With SevenNet-l3i5+D3(BJ) (machine-learned potential), we obtain for Ca₂CdI₆ (space group C2/m, monoclinic) a volume of 37.8 Å³/atom.
With MS2, we obtain for SnSi₆C (space group P4̄2m, tetragonal) ((001) plane strained biaxially by +1.2%) a volume of 18.8 Å³/atom.
Calculations on CaPtWO₆ (space group P312, trigonal) with PET-OMAD-S (machine-learned potential) (remark: without LO-TO splitting) yield a highest optical phonon frequency at Γ of 743 cm⁻¹.
With DD-PBE0, we obtain for Mg4Cd2Te5Se (space group P1) a computed band gap of 2.75 eV.